Simulation summary

Compound  System  Functional  HOMO energy [eV]  ε_LUMO (orbital may be diffuse) [eV]  Implicit solvation energy [kJ mol⁻¹]  Molecular dipole moment referenced to the center of mass [D]
aqueous [WOF3(OH)(H2O)]⁻  distorted octahedral, doublet  ωB97M-V/SMD//B3LYP-D4 with no outer waters  -7.330  0.873  -289.1  6.69
[MoO₂(C₂HO₄)(C₂H₂O₄)(C₂O₄)]− in water  distorted octahedral, singlet, ligand bound by 4 carboxyl O, protonated at carboxyl O ×3; ligand, in any protonation state: oxalate  ωB97M-V/SMD//B3LYP-D4 with no outer waters  -10.349  -0.889  -251.6  15.01
[In(C₆H₄O₂)₃]³⁻ dissolved in water  distorted octahedral, singlet, ligand bound by 6 phenolic O; ligand, in any protonation state: catecholate  ωB97M-V/SMD//B3LYP-D4 with no outer waters  -6.955  0.750  -1392.1  0.04
[Pd(C₃H₂O₄)(OH)(H₂O)]− in water  square planar, singlet, ligand bound by 2 carboxyl O; ligand, in any protonation state: malonate  ωB97M-V/SMD//B3LYP-D4 with no outer waters  -9.215  0.455  -303.6  11.00